Simulation summary

compound  symmetry  system  method  remark  result
HfIP  P3m1  -  PBE+D3(BJ)  doubtful  me* 0.52 mₑ
ordered SnS0.5Se0.5  Pmn21  +3% biaxial strain in the (010) plane  LAK  -  theoretical band gap Eg 1.43 eV
ordered Hf0.5Ti0.5VO4  C222  -1.5% biaxial strain in the (010) plane, other dimensions held  PBEsol  -  magnetic moment 0.16 μB per atom
Ge2SbTe5Y  P3m1  -  LDA  -  theoretical band gap Eg 0.41 eV
CO8Si3  P3m1  -  PBE  -  theoretical smallest direct gap 4.970 eV
ordered ZnS0.5Se0.5  P-4m2  -  PET-OMat-S+D3(BJ) (machine-learned potential)  -  V/N 21.0 A^3/atom
ordered Sc0.5In0.5N  R-3m  -  PBE  -  unit cell dimension a 3.286 Å; c 15.77 Å; density ρ 6.346 g cm⁻³; average distance from each atom to its closest neighbor 2.288 Å; d_min(Sc–first shell) 2.268 Å; distance from Sc to its farthest first-shell neighbor 2.268 Å
CuAu-ordered Ga0.5Al0.5N  P-4m2  +3% uniaxial strain along [001]  HSE06@PBE  -  theoretical smallest direct gap 3.800 eV
BaCo2ZrO6  P4/mmm  -  SevenNet-0 (machine-learned potential)  -  lowest Γ-point phonon frequency excluding acoustic modes (imaginary reported as negative) -212.1 1/cm
HfMoSe3Te  P3m1  -  optB88-vdW  -  formation enthalpy -0.73 eV atom⁻¹
ordered Ti0.5Zr0.5O2  R-3m  at 20 GPa  LDA  -  reciprocal of the direction-averaged inverse hole effective mass 0.738 mₑ
NaLiNb2O6  R3  -  PBEsol  -  me* 1.20 mₑ